First-principles data

| Compound | Space group | Case | Functional | Remark | Result |
|---|---|---|---|---|---|
| orthorhombic AgZn5 | Cmmm | - | GGA-PBEsol | - | lowest optical phonon frequency at Γ (imaginary shown as negative) 84.86 cm⁻¹ |
| tetragonal TaMo8 | I4/mmm | +1.5% biaxial strain in the (100) plane | optPBE-vdW | - | electronic DOS in a window of about ±0.2 eV centered on the Fermi energy 0.589 states/eV per atom; energy difference ΔE with respect to the unstrained lattice 10.16 meV atom⁻¹; half-trace of the in-plane stress tensor (compression negative) 6.839 GPa |
| orthorhombic Pb3CdTe4 | Amm2 | - | HSE | doubtful: it includes the strain energy of another functional's geometry | ΔHf -0.38 eV/atom |
| TaSiGe | P3112 | - | HSE | - | ΔHf -0.39 eV/atom |